ZrHg$_{2}$S$_{2}$ (space group No. 164) was studied in r2SCAN+rVV10, where its electron density-of-states effective mass equals 1.4 m_e, its CB effective density of states at 300 K equals 4.4e+19 cm⁻³, its gap to the next-higher conduction band equals 1.73 eV, its hole effective mass m$_{p}$* equals 0.56 m_e, its valence-band density-of-states effective mass equals 6.8 m_e and its effective density of states for holes at T = 300 K equals 4.5e+20 cm⁻³.
Within r2SCAN, AlMg$_{5}$La$_{6}$ (space group No. 65) is found to have a ρλ along the worst axis of 30.7 ×10⁻¹⁶ Ω m².
Hf$_{2}$Se$_{3}$S (space group No. 31) was studied in r2SCAN+rVV10, where its pressure derivative of the band gap equals -66.5 meV/GPa, its calculated hydrostatic deformation potential of the gap (dE_g/dlnV) equals 1.83 eV, its calculated change in the smallest direct energy gap per unit volumetric strain equals 2.22 eV and its bulk modulus (K) equals 27.5 GPa.
AcPb$_{2}$NaSe$_{4}$ (space group No. 139) was studied in r2SCAN+rVV10, where its average volume per atom equals 29.3 A^3/atom.